- Al substituting for Ni at the Si-terminated NiSi2(111)/N-terminated TiN(111) coincidence interface, 1 solute per 0.88 nm², 7:12 surface unit cell match, twist angle 10.9°, TiN strain -2.8% and -2.8%: r2SCAN (remark: not checked against measurements; an idealized interface, with no sites tried inside the TiN; may not be fully relaxed; the conductor would break within itself first; the fracture surfaces are metastable) free-surface segregation energy from a substitutional site in bulk NiSi2 (negative if bound) (solute on the TiN fracture surface) -2.78 eV